Computed values

TiRhPt3 (C2/m, monoclinic) by DFT (r2SCAN) => electrons per atom (filled shells, Ti 3d) 2.7, band centre from the Fermi level (filled shells, Ti 3d) -2.70 eV, electrons per atom (filled shells, Rh 4d) 8.3, band centre from the Fermi level (filled shells, Rh 4d) -2.73 eV, electrons per atom (filled shells, Pt 5d) 8.9, band centre from the Fermi level (filled shells, Pt 5d) -3.75 eV
SiO2 (C2/c, monoclinic) by DFT (r2SCAN) => electron density of states mass 0.57 m_e, effective density of conduction states at 300 K 1.1e+19 per cm³, distance to the next conduction band 0.32 eV, hole mass 3.0 m_e, hole density of states mass 3.8 m_e, effective density of valence states at 300 K 1.9e+20 per cm³
Na3Sc3VO8 (R-3m) by hybrid DFT (HSE06) => calculated band gap 2.97 eV
CsCoMnCl6 (C2, monoclinic) by r2SCAN+U+rVV10 => mean Bader charge (Cs) 0.90 e, mean Bader charge (Co) 1.28 e, mean Bader charge (Mn) 1.62 e, mean Bader charge (Cl) -0.63 e